Simulation summary

Task: estimate the r2SCAN meta-GGA result for the (11-20) face of GeSi in No. 156 (H-capped slab of thickness 7.9 Å).
Answer: computed lowest direct band-gap energy E<sub>dir</sub> 1.459 eV